First-principles data

r2SCAN+rVV10 with PBEsol's Born charges and ε∞ predicts that BaTiO3 (perovskite, 8 f.u. cell, 3 Zr in place of Ti) (one quasi-random cell, stress-free, space group Cm, pseudocubic axes a ≤ b ≤ c, single domain at 0 K and fixed strain) (remark: this method missed its lab check; the cell is polar, so this may be a frozen ferroelectric's response) has an a-axis large-signal dielectric constant κ for a ±1 MV/cm field swing of 50.6, an electric-field-induced polarisation at 1 MV/cm along the stiffer of the ±a directions of 4.30 μC/cm2, an energy stored per unit volume at 1 MV/cm along a, in the less easily polarised sense of 2.11 J/cm³, a change in a-axis polarization from 0 to 1 MV/cm for the field polarity with the larger response of 4.49 μC/cm2 and an energy storage density at 1 MV/cm along the a axis, in the softer sense of 2.23 J/cm³. HSE predicts that H_i diffusion in Ge (path: the lowest for long-range travel, charge +1) has an activation barrier for hopping of 0.61 eV. optB88-vdW//rev-vdW-DF2 predicts that the reaction CHCHCH* → C2H2* + CH* on Cu(111) (remark: not checked against measurements) has a ΔE of reaction with adsorbates at infinite separation of 1.01 eV. ωB97M-V//ωB97X-D3(BJ) gives the gas-phase dissociative electron attachment e⁻ + Al(iPr)Cl → Al(iPr) + Cl⁻ (remark: not checked against measurements) a 0 K thermochemical threshold energy of 0.02 eV. TASK on r2SCAN geometries gives heavily molybdenum-doped β-Ga2O3 (C2/m) with dopants occupying 4.17% of the gallium sites (1.6×10²¹ atoms/cm³) (ordered array of neutral impurities, 6 nearest-neighbor O, pure host's r2SCAN lattice, spin-orbit coupling neglected) (remark: not checked against measurements) a M_tot per dopant of 3 μB, a magnetisation projected onto the Mo atom of 2.64 μB and a mag. moment on the atoms bonded to Mo of -0.02 μB. LAK on r2SCAN geometries gives an In atom (bonded to 6 O; 3.81 Å from the defect) at an O vacancy (charge 0; the missing O was bonded to 3 In; nearest metals In at 1.7 Å, In at 1.8 Å, In at 2.8 Å, In at 3.3 Å and In at 3.7 Å) in amorphous In-Zn-O with In:Zn = 2:1 (remark: such values missed their lab check, which had only other elements; a learned potential made the glass) a C_Q(¹¹⁵In) of -300 MHz. rev-vdW-DF2 on r2SCAN+rVV10 geometries gives one HCl molecule in glassy SiO2 of low density (min.-energy site, 1 cell, d(center–nearest atom) = 3.27 Å in pristine glass, min. contact d(H···O) = 2.00 Å) (remark: not checked against measurements; the glass is a bond-switching model) an E(host + dissolved gas) − E(host) − E(free gas) of -0.37 eV. HSE predicts that K_i diffusion in β-Si3N4 (path: the lowest for long-range travel along one line, charge +1) (remark: not checked against measurements) has a lowest eigenvalue of the saddle-point elastic dipole tensor relative to the orientation-averaged ground state (positive for lattice expansion) of -0.6 eV, an intermediate principal component of the activation elastic dipole, saddle point minus orientation-averaged ground state (positive if it expands the crystal) of 0.6 eV and a largest principal value of the saddle-point elastic dipole tensor relative to the orientationally averaged ground-state dipole tensor (positive for lattice expansion) of 0.6 eV. r2SCAN+rVV10 predicts that a free-standing (110) film of 2 cation layers cut from tetragonal (P42/nmc) HfO2 (indexed on a 3.6 × 3.6 × 5.2 Å cell, with 2 H2O taken up on each face per 26 Å² cell) (remark: not checked against measurements; sensitive to the arrangement of H) has a vacuum-level difference ΔE_vac between the two sides (absolute value) of 0.01 eV. transition-state theory on r2SCAN+rVV10 gives the reaction Si-O + HBr → Si-Br + H-O of one molecule with one Si-O bond in OSG network (SiCOH) of composition Si27C18O45H54 with 1.5 silicon atoms per CH3 group (one representative site, d(Si–O) = 1.62 Å, ∠Si–O–Si = 139°, attacked Si bound to 4 O, leaving O to 2 Si) (remark: not checked against measurements; the glass is a bond-switching model; rough, as the saddle's unstable mode wasn't resolved; no tunnelling or back reaction) a log10 of the pre-exponential factor in s⁻¹ at 900 °C, including the zero-point contribution of 11.6. scalar-relativistic MP2 gives a neutral B atom interacting with a neutral Ge atom in vacuum (lowest-lying state found, measured from the free-atom dissociation limit) (remark: not checked against measurements) a V(r = 0.1 Å) of 11157.8 eV, a V(r = 0.125 Å) of 7735.0 eV, a V(r = 0.15 Å) of 5590.8 eV, a V(r = 0.2 Å) of 3171.4 eV, a V(r = 0.25 Å) of 1966.2 eV and a V(r = 0.3 Å) of 1313.3 eV. RPBE on rescaled rev-vdW-DF2 geometries predicts that a single Hf-for-Cu substitution 3.5 Å under the terminating Al plane of θ-CuAl2(001) (remark: the same calculation in rev-vdW-DF2 missed its lab check on pure metals; a host atom moved far off its site; metastable, as a structure with a displaced host atom lies lower) has a substitutional energy of Hf at the Cu site (μ_Hf and μ_Cu from the pure solids) of 1.45 eV. r2SCAN+rVV10 gives the reaction SiH2(g) + H* → SiH3* (insertion in a surface bond) at a surface Si atom at a step's edge on 4H-SiC(000-1) with bilayer steps and an adsorbed H layer (periodic surface cell, 2.62 nm²) (remark: not checked against measurements) an energy barrier measured from the adsorbed state of 0.18 eV and an Ea,rev of 1.60 eV. r2SCAN+rVV10 predicts that ZrO2:Ge (Pca2₁, Ge on 6.25% of cation sites) (film orientation (111), 0% biaxial strain, Zr30Ge2O64 simulation cell, one quasi-random structure) (remark: not checked against measurements) has a lattice parameter a of 5.305 Å, a unit-cell dimension along the b axis of 5.032 Å and a cell length c of 5.061 Å. r2SCAN on r2SCAN+rVV10 geometries predicts that a Cl atom (in Cl2Hf; bonded to Hf; one of 2 alike) of reacted HfCl4 (split into Cl2Hf (on Si) and 2 × Cl (on Si)) on clean Si(100)-p(2×2) surface with asymmetric dimers (θ = 0.85 nm⁻²) (remark: other products may be lower) has a Cl Bader charge (ground state) of -0.57 e, an atoms-in-molecules (AIM) charge on Cl with the core vacancy present and its charge counted of 0.10 e, a screening electrons gained by the adsorbate with the core hole (Bader count, which overstates charge transfer) of 0.44 and an initial-state ΔBE(Cl 2p3/2) range across like atoms (max − min) of 0.30 eV. HSE predicts that arsenic substituting for oxygen (AsO) in ZnO (q = +1, S = 1, approximate C1 symmetry) has a net unpaired spin on all arsenic atoms combined of 1.12 electrons, a net unpaired spin on all oxygen atoms combined of 0.54 electrons and a net unpaired spin on all zinc atoms combined of 0.34 electrons. a collision-limit estimate on CCSD(T)//PBE0-D3(BJ) predicts that the gas-phase reaction ZrCl3(NHiPr) → ZrCl3 + NHiPr (remark: not checked against measurements) has a log10 of the upper limit to the high-pressure-limit rate constant (s⁻¹) at 200 °C of -25.2, a log10 of the upper limit to the high-pressure-limit rate constant (s⁻¹) at 300 °C of -17.4 and a log10 of the upper limit to the high-pressure-limit rate constant (s⁻¹) at 400 °C of -11.8. RPBE ΔSCF on r2SCAN+rVV10 geometries predicts that a surface Ru atom (bonded to 6 Al and 4 Ru, and to N of the adsorbate; 0.1 Å above the adsorbate-free surface's top heavy atom) beside intact adsorbed aniline on bare, unpassivated (110) RuAl (θ = 1.00 nm⁻²) (remark: its lab check passed, but had no case like this) has a ΔBE(Ru 3d5/2) vs. the substrate peak of 0.11 eV. ωB97M-V/SMD//B3LYP-D4 gives Si–H oxidation in Si(GeH3)3–H (SiGe cluster model) by H2O2(aq) (stepwise oxidation mechanism, 3 additional explicit waters, etchant concentration 1 mol/L) (remark: this method missed its lab check; the change with temperature is unreliable) a Gibbs energy of activation at 80 °C taken as the largest increase from the reactants or any preceding minimum of 156.3 kJ/mol and a log₁₀(k_TST/s⁻¹) per bond (80 °C, [etchant] = 1 M) of -10.3. B2GP-PLYP-D3(BJ)//ωB97X-D3(BJ) gives the gas-phase dissociative ionization e⁻ + SnCl4 → SnCl3⁺ + Cl + 2 e⁻ (remark: not checked against measurements) a 0 K thermochemical threshold energy of 12.17 eV. GGA-PBEsol gives Ru (space group P63/mmc, no. 194) (tensile axis [0001], superimposed isotropic tension held at 2 GPa, remaining stresses relaxed, with the hydrostatically expanded crystal as the stress and strain reference) (remark: not checked against measurements; in r2SCAN an instability sets in before the peak) an ideal tensile strength (first maximum of the true stress) of 53.4 GPa and an ε_eng at peak tensile stress of 17.5 %. ωB97M-V//PBE0-D3(BJ) predicts that the gas-phase reaction LaCl3(NH3) → LaCl3 + NH3 (remark: not checked against measurements) has a bond dissociation enthalpy at 298 K of 117.1 kJ/mol, a ΔGr at 298 K and 1 bar of 77 kJ/mol, a ΔGr at 500 K and 1 bar of 47 kJ/mol and a ΔGr at 700 K and 1 bar of 18 kJ/mol. HSE predicts that F on O's site in amorphous InGaZnO4 (cooled at 3 K/ps) (at an O site originally bonded to Ga at 1.85 Å, Zn at 2.03 Å, Zn at 2.07 Å, Zn at 2.09 Å, Fermi level at the conduction band minimum, against ½F2 and ½O2) (remark: a learned potential made the glass; not checked against measurements; one site in one model) has a ΔEf (charge +1) of -0.76 eV and a ΔEf (charge -1) of 0.88 eV. r2SCAN on r2SCAN+rVV10 geometries predicts that a surface Pt atom (bonded to 9 Pt; level with the surface's top heavy atom; one of 16 alike) of bare Pt(111) has a Pt Bader charge (ground state) of -0.05 e and an atoms-in-molecules (AIM) charge on Pt with the core vacancy present and its charge counted of -0.01 e. transition-state theory with Eckart tunneling on PBE0-D3(BJ)//ωB97X-D3(BJ) gives the gas-phase protolysis WCl5 + (CH3)3CNH2 → W((CH3)3CNH)Cl4 + HCl (remark: the same calculation in ωB97M-V missed its lab check on rates; strong spin-orbit coupling is left out) a log10(k∞/cm³ molecule⁻¹ s⁻¹) at 100 °C of -16.3, a log10(k∞/cm³ molecule⁻¹ s⁻¹) at 200 °C of -16.1, a log10(k∞/cm³ molecule⁻¹ s⁻¹) at 300 °C of -15.9 and a log10(k∞/cm³ molecule⁻¹ s⁻¹) at 400 °C of -15.7. LAK + Boltzmann transport with a constant mean free path gives Al12Re (space group Im-3, no. 204) (cell and coordinates from the r²SCAN meta-GGA) (remark: not checked against measurements) a transverse ordinary magnetoresistance Δρ/ρ0 (three-axis mean, B × mean free path = 100 T·nm) of 2.4 %, a transverse ordinary magnetoresistance Δρ/ρ0 (three-axis mean, B × mean free path = 1000 T·nm) of 36 %, a longitudinal orbital magnetoresistance Δρ/ρ at Bℓ = 100 T nm, averaged over three axes of 1.5 % and a longitudinal orbital magnetoresistance Δρ/ρ at Bℓ = 1000 T nm, averaged over three axes of 33 %. r²SCAN gives Al/Zr-terminated L12 Zr3Al(100) with a flat, clean surface (single primitive cell in the surface plane, no lateral supercell) (remark: not checked against measurements) a fraction of electrons reflected into a different band of 0.00. ωB97M-V without VV10//ωB97X-D3(BJ) predicts that gaseous MoH2Cl (name: chlorodihydridomolybdenum) has a net dipole moment of 2.74 D. r2SCAN+rVV10 gives polar orthorhombic (Pca21) Hf0.5Zr0.5O2 ((001) film at -2% biaxial strain, one quasi-random Hf16Zr16O64 cell, uniform polarization reversal with the polar and spacer layers swapping roles) a volume per cation site at the transition state of 32.62 Å^3 and a theoretical Eg (at the transition state) of 4.8 eV. optB88-vdW//rev-vdW-DF2 gives the reaction AlCpCl* → Al(Cp)* + Cl* on Al-terminated Al3Ti(110) (remark: the same calculation in rev-vdW-DF2 missed its lab check) an activation energy from the adsorbed reactant of 0.29 eV. r²SCAN gives S substituting for Al at the metastable form of the coincidence interface of Al3Sc(111) with N-terminated wurtzite AlN(000-1) (solute on the most open Al site, one per 1.16 nm², 4:13 cell match, 13.9° rotation, AlN strain 3.2% and 3.2%) (remark: not checked against measurements; an idealized interface, with no sites tried inside the AlN; the clean interface may be only metastable; the solute relaxes over 1 Å off that site) an energy change on moving the solute from a substitutional site in bulk Al3Sc to the segregation site of -2.02 eV. r2SCAN on r2SCAN+rVV10 geometries predicts that a (001)-oriented freestanding β-Ga2O3 (C2/m) film 6 cation layers thick (hkl for a 12.2 × 3.0 × 5.8 Å cell, 2×1 in-plane cell, +2 HF per face per 37 Å²) (remark: not checked against measurements; sensitive to the arrangement of H) has a vacuum-level difference ΔE_vac between the two sides (absolute value) of 0.00 eV.